DFT results

compound & space group & method & result \\
\hline
Sc₉Ga₃O₂ (scandium gallium oxide) & P3̄m1, trigonal & DFT (r2SCAN) & resistivity–mean free path product along the worst axis 43.1 ×10⁻¹⁶ Ω m²; spin polarization P of the electric current 11 % \\
HfTi₂Ni₃PdAs₄ & Pm, monoclinic & DFT (r2SCAN) & DOS(EF) 0.21 per eV per atom \\